Calculations on ZnGaON (Pca21) with r2SCAN+rVV10 yield a G-modulus of 72 GPa and a Young's modulus (Y) of 190 GPa.